First-principles data

- Y4GeBiTe2 (P2/m): r2SCAN+rVV10 interband part of Im ε(ω) at a photon energy of 3 eV 8.0, interband part of Im ε(ω) at a photon energy of 5 eV 10
- NiDyGe3 (Cmmm): r2SCAN meta-GGA interband part of Im ε(ω) at a photon energy of 0.5 eV 31, interband part of Im ε(ω) at a photon energy of 0.75 eV 27, interband part of Im ε(ω) at a photon energy of 1 eV 21, interband part of Im ε(ω) at a photon energy of 1.25 eV 27, interband part of Im ε(ω) at a photon energy of 1.5 eV 24, interband part of Im ε(ω) at a photon energy of 2 eV 22
- Zn4Au4Ag5 (I4/m): r2SCAN meta-GGA interband part of Im ε(ω) at a photon energy of 3 eV 5.8, interband part of Im ε(ω) at a photon energy of 5 eV 3.9
- Pd6LaCa8 (R-3): r2SCAN meta-GGA interband part of Im ε(ω) at a photon energy of 3 eV 6.8, interband part of Im ε(ω) at a photon energy of 5 eV 5.3
- Au4YLa (C2/m): r2SCAN meta-GGA interband part of Im ε(ω) at a photon energy of 0.5 eV 20, interband part of Im ε(ω) at a photon energy of 0.75 eV 21, interband part of Im ε(ω) at a photon energy of 1 eV 25, interband part of Im ε(ω) at a photon energy of 1.25 eV 23, interband part of Im ε(ω) at a photon energy of 1.5 eV 17, interband part of Im ε(ω) at a photon energy of 2 eV 13
- SnRh2P (Pmmn): r2SCAN meta-GGA interband part of Im ε(ω) at a photon energy of 0.5 eV 24, interband part of Im ε(ω) at a photon energy of 0.75 eV 17, interband part of Im ε(ω) at a photon energy of 1 eV 24, interband part of Im ε(ω) at a photon energy of 1.25 eV 29, interband part of Im ε(ω) at a photon energy of 1.5 eV 23, interband part of Im ε(ω) at a photon energy of 2 eV 18
- NbTiZr (C2/m): r2SCAN meta-GGA interband part of Im ε(ω) at a photon energy of 0.5 eV 123, interband part of Im ε(ω) at a photon energy of 0.75 eV 84, interband part of Im ε(ω) at a photon energy of 1 eV 56, interband part of Im ε(ω) at a photon energy of 1.25 eV 42, interband part of Im ε(ω) at a photon energy of 1.5 eV 32, interband part of Im ε(ω) at a photon energy of 2 eV 23
- InFe4Ta (F-43m): r2SCAN meta-GGA interband part of Im ε(ω) at a photon energy of 0.5 eV 88, interband part of Im ε(ω) at a photon energy of 0.75 eV 60, interband part of Im ε(ω) at a photon energy of 1 eV 43, interband part of Im ε(ω) at a photon energy of 1.25 eV 30, interband part of Im ε(ω) at a photon energy of 1.5 eV 37, interband part of Im ε(ω) at a photon energy of 2 eV 23
- Ga2Ag3Mg4 (C2/m): r2SCAN meta-GGA interband part of Im ε(ω) at a photon energy of 3 eV 8.7, interband part of Im ε(ω) at a photon energy of 5 eV 2.3
- SnGaAu (F-43m): r2SCAN meta-GGA interband part of Im ε(ω) at a photon energy of 3 eV 10, interband part of Im ε(ω) at a photon energy of 5 eV 4.7
- ZrCo2SiB (I4mm): r2SCAN meta-GGA interband part of Im ε(ω) at a photon energy of 0.5 eV 53, interband part of Im ε(ω) at a photon energy of 0.75 eV 30, interband part of Im ε(ω) at a photon energy of 1 eV 25, interband part of Im ε(ω) at a photon energy of 1.25 eV 28, interband part of Im ε(ω) at a photon energy of 1.5 eV 25, interband part of Im ε(ω) at a photon energy of 2 eV 17
- Ir4La3Si4 (Immm): r2SCAN meta-GGA interband part of Im ε(ω) at a photon energy of 3 eV 15, interband part of Im ε(ω) at a photon energy of 5 eV 8.7
- GaPtPd3 (Pnma): r2SCAN meta-GGA interband part of Im ε(ω) at a photon energy of 3 eV 11, interband part of Im ε(ω) at a photon energy of 5 eV 6.1
- BaTeSe (Imm2): r2SCAN+rVV10 interband part of Im ε(ω) at a photon energy of 3 eV 12, interband part of Im ε(ω) at a photon energy of 5 eV 6.8
- YLa3 (Cmmm): r2SCAN meta-GGA interband part of Im ε(ω) at a photon energy of 3 eV 8.2, interband part of Im ε(ω) at a photon energy of 5 eV 2.9
- Sc3PdC4 (Immm): r2SCAN meta-GGA interband part of Im ε(ω) at a photon energy of 0.5 eV 19, interband part of Im ε(ω) at a photon energy of 0.75 eV 24, interband part of Im ε(ω) at a photon energy of 1 eV 27, interband part of Im ε(ω) at a photon energy of 1.25 eV 30, interband part of Im ε(ω) at a photon energy of 1.5 eV 25, interband part of Im ε(ω) at a photon energy of 2 eV 12
- Ag4Sr2GeSb3 (P-4m2): r2SCAN+rVV10 interband part of Im ε(ω) at a photon energy of 3 eV 12, interband part of Im ε(ω) at a photon energy of 5 eV 6.3
- Zr2Pt9Ge (P4/mmm): r2SCAN meta-GGA interband part of Im ε(ω) at a photon energy of 0.5 eV 15, interband part of Im ε(ω) at a photon energy of 0.75 eV 17, interband part of Im ε(ω) at a photon energy of 1 eV 24, interband part of Im ε(ω) at a photon energy of 1.25 eV 41, interband part of Im ε(ω) at a photon energy of 1.5 eV 35, interband part of Im ε(ω) at a photon energy of 2 eV 33
- RhV8 (I4/mmm): r2SCAN meta-GGA interband part of Im ε(ω) at a photon energy of 3 eV 25, interband part of Im ε(ω) at a photon energy of 5 eV 9.3
- Ga2Ag2Ba (P4/nmm): r2SCAN meta-GGA interband part of Im ε(ω) at a photon energy of 3 eV 4.9, interband part of Im ε(ω) at a photon energy of 5 eV 5.2
- SrPdSn (P21/c): r2SCAN meta-GGA interband part of Im ε(ω) at a photon energy of 0.5 eV 22, interband part of Im ε(ω) at a photon energy of 0.75 eV 33, interband part of Im ε(ω) at a photon energy of 1 eV 37, interband part of Im ε(ω) at a photon energy of 1.25 eV 29, interband part of Im ε(ω) at a photon energy of 1.5 eV 22, interband part of Im ε(ω) at a photon energy of 2 eV 16
- InZn2Pd4Ca (R-3m): r2SCAN meta-GGA interband part of Im ε(ω) at a photon energy of 3 eV 7.9, interband part of Im ε(ω) at a photon energy of 5 eV 5.5
- TaCuSi2 (P4/nmm): r2SCAN meta-GGA interband part of Im ε(ω) at a photon energy of 0.5 eV 17, interband part of Im ε(ω) at a photon energy of 0.75 eV 22, interband part of Im ε(ω) at a photon energy of 1 eV 33, interband part of Im ε(ω) at a photon energy of 1.25 eV 20, interband part of Im ε(ω) at a photon energy of 1.5 eV 18, interband part of Im ε(ω) at a photon energy of 2 eV 29
- Ni5MgSc6 (Cmmm): r2SCAN meta-GGA interband part of Im ε(ω) at a photon energy of 0.5 eV 71, interband part of Im ε(ω) at a photon energy of 0.75 eV 36, interband part of Im ε(ω) at a photon energy of 1 eV 20, interband part of Im ε(ω) at a photon energy of 1.25 eV 12, interband part of Im ε(ω) at a photon energy of 1.5 eV 7.4, interband part of Im ε(ω) at a photon energy of 2 eV 7.8
- Ti8CN4 (P-4m2): r2SCAN meta-GGA interband part of Im ε(ω) at a photon energy of 3 eV 12, interband part of Im ε(ω) at a photon energy of 5 eV 8.6
- Pd8Au2B (Imm2): r2SCAN meta-GGA interband part of Im ε(ω) at a photon energy of 3 eV 12, interband part of Im ε(ω) at a photon energy of 5 eV 5.2
- Mo2SbSe2 (P21/m): r2SCAN meta-GGA interband part of Im ε(ω) at a photon energy of 3 eV 18, interband part of Im ε(ω) at a photon energy of 5 eV 13
- WMo2Cr (F-43m): r2SCAN meta-GGA interband part of Im ε(ω) at a photon energy of 0.5 eV 80, interband part of Im ε(ω) at a photon energy of 0.75 eV 47, interband part of Im ε(ω) at a photon energy of 1 eV 76, interband part of Im ε(ω) at a photon energy of 1.25 eV 47, interband part of Im ε(ω) at a photon energy of 1.5 eV 36, interband part of Im ε(ω) at a photon energy of 2 eV 30
- Nb4Sr3O12 (Im-3): r2SCAN meta-GGA interband part of Im ε(ω) at a photon energy of 0.5 eV 4.6, interband part of Im ε(ω) at a photon energy of 0.75 eV 1.2, interband part of Im ε(ω) at a photon energy of 1 eV 0.35, interband part of Im ε(ω) at a photon energy of 1.25 eV 0.14, interband part of Im ε(ω) at a photon energy of 1.5 eV 0.07, interband part of Im ε(ω) at a photon energy of 2 eV 0.03
- Mg2Rh5ZnB2 (P4/mbm): r2SCAN meta-GGA interband part of Im ε(ω) at a photon energy of 3 eV 11, interband part of Im ε(ω) at a photon energy of 5 eV 7.4
- BiAg5Se5 (C2/m): r2SCAN meta-GGA interband part of Im ε(ω) at a photon energy of 3 eV 13, interband part of Im ε(ω) at a photon energy of 5 eV 7.0
- PbMgLi2 (Fm-3m): r2SCAN meta-GGA interband part of Im ε(ω) at a photon energy of 3 eV 14, interband part of Im ε(ω) at a photon energy of 5 eV 3.7